Calculated properties

## SnTi₅, (100)-oriented slab, thickness ≈ 8 Å
HSE06 results
theoretical electronic band gap: 0.0 eV